| Compound | System | Functional | Remark | ⁷¹Ga NMR quadrupolar coupling parameter C_Q [MHz] | Asymmetry parameter η of the electric field gradient tensor |
|---|---|---|---|---|---|
| underdense amorphous InGaZnO4 of density 5.24 g/cm³ | Ga atom (bonded to 4 O at 1.81 to 1.87 Å) (the higher in coupling of 2 such), melt-quench model no. 5, without defects | DFT-r2SCAN | such values missed their lab check; a learned potential made the glass | 14.7 | 0.48 |